DFT results

Within GGA-PBE, Ba2DyBiO6 (barium dysprosium bismuth oxide) (Fm-3m) is found to have an E_f of -2.40 eV/atom.
CaHNaO4Si (P2_1) was studied in HSE, where its theoretical VBM–CBM gap equals 6.29 eV.